Computed values

Calculations on GaN (P63mc) with Hf on 6.25% of the Ga sites (2.7×10²¹ cm⁻³) (periodic array of neutral dopants, at the undoped r2SCAN lattice, no spin-orbit coupling) with DFT-r2SCAN (remark: not checked against measurements) yield a mean energy of the lowest Hf d manifold in the conduction band above the VB edge of 4.40 eV, a lowest Hf d level in the CB, bottom relative to E$_{VBM}$ of 4.17 eV, a top of the lowest hafnium d level in the conduction band relative to the valence band maximum of 4.73 eV, a filling of the lowest Hf d level in the conduction band of 0.0 % and a Hf weight of the lowest Hf d level in the conduction band of 51 %.